InGa2Sb3 (Imm2), (010) surface, 6.7 Å film / PBE / ionization potential (IP): 4.58 eV
anatase-type ZrO$_2$, (110)-oriented surface, 4.2 Å film / LDA / ionization potential (IP): 5.53 eV
HfZrO4 (Cmmm), (010) surface, 13.8 Å film / HSE06@PBE / ionization potential (IP): 8.59 eV
SnBaS$_2$, (010) surface slab, about 12 Å thick, with Ca for the outermost Ba / HSE06@PBE / ionization potential (IP): 4.72 eV
GaTeCl (Pnnm), freestanding sheet, 2 layers / LDA / ionization potential (IP): 6.67 eV
Ga$_2$PSb (Pmn2$_1$), (100)-oriented surface, 8.3 Å film / HSE03 / ionization potential (IP): 5.39 eV
rutile GeO$_2$ (P4$_2$/mnm), (001)-oriented surface, 5.8 Å film / HSE06@PBE / ionization potential (IP): 9.51 eV
MoSSe, sheet / r²SCAN / ionization potential (IP): 5.79 eV